{"formula": "ZnAs2", "sg": "P43212", "xc": "DSH", "theoretical largest gap near EF [eV]": 1.688, "theoretical occupied-unoccupied gap [eV]": 1.688, "experiment": "ZnAs2 (P21/c): band gap = 0.92 eV"}
{"formula": "orthorhombic Zn₂SSe", "sg": "Pmc2₁", "case": "neutral Zn vacancy defect (site 1 of 4), 32 atoms per supercell, pure elements as reference", "xc": "DFT (r2SCAN)", "formation energy E_f [eV]": 3.77}